At the HSE level, Au6In5Bi in R32, no. 155 shows a D(E) averaged from about 0.4 eV below to about 0.4 eV above E_F of 0.315 states/eV per atom.